{"compound": "Ti5B6", "space_group": "Cmmm", "method": "r²SCAN", "mean linear CTE at 300 K [ppm/°C]": 5.8, "mean coefficient of linear thermal expansion from 300 to 1000 K [ppm/°C]": 7.6, "fully quasi-harmonic thermal expansion coefficient at 300 K [ppm/°C]": 5.9, "electronic part of the thermal expansion [ppm/°C]": 0.1, "thermodynamic Gruneisen parameter (300 K)": 1.34, "thermal pressure coefficient at 300 K [MPa/K]": 3.8}
{"compound": "CaSb₂F₁₂", "space_group": "P1̄", "system": "holes", "method": "HSE06+SOC", "remark": "The holes are so heavy that they may hop rather than move in bands, which the calculation assumes", "peak τ-scaled power factor σS²/τ at 300 K [×10¹⁰ W/(m K² s)]": 4.2, "peak τ-scaled power factor σS²/τ at 600 K [×10¹⁰ W/(m K² s)]": 3.8, "peak τ-scaled power factor σS²/τ at 900 K [×10¹⁰ W/(m K² s)]": 3.6}
{"compound": "Sr5Si3", "space_group": "I4/mcm", "system": "Sr 3d5/2 core level", "method": "HSE06", "core-level binding energy referenced to the Fermi level [eV]": 132.12}
{"compound": "CaAl₁₂O₁₉ (CA6)", "space_group": "P6₃mc", "method": "r²SCAN", "high-frequency dielectric constant ε∞": 3.08, "ionic contribution to the dielectric constant": 12.3, "refractive index": 1.75, "birefringence Δn": 0.005, "optical reflectivity at photon energies below Eg": 0.075, "high-frequency polarizability α∞ [Å³ per formula unit]": 28.6, "observed": "CaAl12O19 (P63/mmc): refractive index 1.7 (single crystal, approximate, 1-2% Nd)"}
{"compound": "PtMgO₃", "space_group": "R3c", "method": "r2SCAN+SOC", "remark": "The undoped crystal's own electrons and holes change the coefficient by 10 μV/K or more up to 10¹⁸ per cm³ at 900 K, and the second set's often at heavier doping and lower temperature too. Those values hang on the gap, and on giving electrons and holes the same relaxation time. r2SCAN usually makes a gap too narrow. HSE06 gives these bands a gap of 2.71 eV", "ratio of a-axis electrical conductivity to relaxation time at 900 K without doping [×10¹⁸ per Ω m s]": 0.0023, "ratio of c-axis electrical conductivity to relaxation time at 900 K without doping [×10¹⁸ per Ω m s]": 0.0020}
{"compound": "LaInAs₂O₈", "space_group": "I4̄", "system": "evaluated at temperature T = 600 K", "method": "r²SCAN", "phonon frequency at 50% of cumulative κ_lat (grain size 100 nm) [1/cm]": 85, "phonon frequency at 90% of cumulative κ_lat (grain size 100 nm) [1/cm]": 434}
{"compound": "Y₄Te₃Se₄", "space_group": "C2/m", "system": "electrons", "method": "HSE06+SOC", "thermopower at 900 K for a doping level of 1e+18 cm⁻³ [uV/K]": -727, "thermopower at 900 K for a doping level of 1e+19 cm⁻³ [uV/K]": -529, "thermopower at 900 K for a doping level of 1e+20 cm⁻³ [uV/K]": -331, "thermopower at 900 K for a doping level of 1e+21 cm⁻³ [uV/K]": -134}
{"compound": "PdPb₂Br₆", "space_group": "P2₁/c", "method": "HSE06", "high-frequency dielectric constant ε∞": 5.64, "refractive index": 2.38, "birefringence Δn": 0.111, "optical reflectivity at photon energies below Eg": 0.166, "high-frequency polarizability α∞ [Å³ per formula unit]": 37.9}